DFT results

* Sr$_{2}$Au$_{3}$Ge (R-3m), under biaxial strain of +0.75% in the (0001) plane: WC DOS within ~0.2 eV of E$_{F}$ 0.407 states/eV per atom
* YScIn$_{2}$N$_{4}$ (P4mm), under biaxial strain of +2% in the (001) plane: MS2 calculated smallest direct gap 1.019 eV
* SrAg$_{2}$SnGe (Imm2): optB88-vdW (remark: doubtful: it includes the strain energy of another functional's geometry) E$_{form}$ -0.27 eV/atom
* CdHg$_{3}$Zn$_{4}$Se$_{8}$ (P3m1), at the lattice parameters of CdHg$_{3}$Zn$_{4}$S$_{8}$: TASK calculated band gap 0.99 eV
* LaY$_{2}$NC$_{2}$ (P-3m1), +2% biaxial strain in (0001), no Poisson relaxation: HSE06 calculated band gap 0.00 eV
* Au$_{2}$Cu (I4/mmm): HISS volume per atom 15.7 A^3/atom
* Cu$_{2}$GeSTe$_{2}$ (Imm2), [001] axis strained by +3%, remaining dimensions unchanged: r2SCAN (remark: without LO-TO splitting) maximum zone-center phonon frequency (no LO-TO splitting) 267 cm⁻¹
* Ir$_{2}$Rh$_{2}$Cu (Cm): PET-OMat-S (machine-learned potential) compression modulus 250 GPa
* Ta2GaC (R3m): r2SCAN E$_{form}$ -0.60 eV/atom
* NaKSeO$_{4}$ (I-4): r2SCAN E$_{form}$ -1.49 eV/atom
* LaAlIn2O6 (R-3): QSGW calculated band gap 5.36 eV
* LaRu$_{2}$GeP (I4mm): SevenNet-0 (machine-learned potential) volume per atom 18.6 A^3/atom
* Mg3Zn3S2Te4 (P1): r2SCAN+rVV10 calculated band gap 1.75 eV
* In$_{2}$TeS$_{4}$ (C2/m), under biaxial strain of -0.75% in the (001) plane: PBEsol+D3(BJ) (remark: doubtful: it relaxed to a cell whose proportions differ from the given one's by over 8%) calculated band gap 0.70 eV
* Ra$_{4}$AsP$_{3}$H$_{4}$ (R3m): r2SCAN (remark: doubtful) ε$_{s}$ 13.9
* Mg2RuIn3 (R-3m): LDA DOS within ~0.4 eV of E$_{F}$ 0.435 states/eV per atom